First-principles data

| formula | system | functional | remark | activation barrier from the adsorbed reactant [eV] |
|---|---|---|---|---|
| CH3CH(CH3)OH(a) → CH3CH(CH3)O(a) + H(a) on Ru(0001) precovered with 1.3 1,5-COD/nm² | 1.59 nm² cell, cod: 1,5-cyclooctadiene | optB88-vdW//rev-vdW-DF2 | the same calculation in rev-vdW-DF2 missed its lab check on clean surfaces' barriers | 0.58 |